GGA-PBEsol gives the BiIn<sub>2</sub>Sr(100) surface (space group Pmmn) (slab thickness = 7.3 Å) (remark: doubtful) a D(E) averaged from about 0.2 eV below to about 0.2 eV above E<sub>F</sub> of 0.244 states/eV per atom.

GGA-PBEsol predicts that SrN (space group C2/m) has a D(E) averaged from about 0.2 eV below to about 0.2 eV above E<sub>F</sub> of 0.521 states/eV per atom.

r²SCAN+SOC predicts that the CuRh<sub>2</sub>W(100) surface (space group I4/mmm) (slab thickness = 5.8 Å) has a D(E) averaged from about 0.2 eV below to about 0.2 eV above E<sub>F</sub> of 0.983 states/eV per atom.

GGA-PBEsol gives the Pt<sub>2</sub>YCa(110) surface (space group P4/mmm) (slab thickness = 9.8 Å) a D(E) averaged from about 0.2 eV below to about 0.2 eV above E<sub>F</sub> of 0.502 states/eV per atom.